NaLaSn2O6 in I-42m | GGA-PBEsol | calculated smallest direct gap: 1.981 eV
ordered Ge0.5Si0.5O2 in P21/c | HSE06@PBE | calculated smallest direct gap: 4.716 eV